| formula | symmetry | case | functional | remark | result |
|---|---|---|---|---|---|
| orthorhombic hafnium(IV) oxide (HfO₂) | No. 29 | Oᵢ defect, charge -1, spin 1/2, about C1 symmetry, nucleus: O with 3 Hf at 2.03 to 2.18 Å, 2.37 Å from the atom with the most spin | DD-PBE0 on HSE06 geometries | this charge is never the stable one; the electron may be partly the host's own | isotropic ¹⁷O hyperfine coupling a -3.84 MHz; axial ¹⁷O hyperfine coupling b (A∥ = a + 2b) -3.18 MHz; quadrupole coupling eQVzz/h of ¹⁷O 1.17 MHz; net spin on the atom (in its Voronoi cell) 0.016 electrons |
| alpha-quartz silicon(IV) oxide | - | Liᵢ defect, charge 0, spin 1/2, about C1 symmetry, nucleus: O with 2 Si at 1.62 to 1.71 Å, 1.71 Å from the atom with the most spin | r²SCAN on HSE06 geometries | this charge is never the stable one; its structure isn't quite that of the measured centre; in a test radical the isotropic part was over 25% off the all-electron value | isotropic ¹⁷O hyperfine coupling a -118 MHz; axial ¹⁷O hyperfine coupling b (A∥ = a + 2b) -22.7 MHz |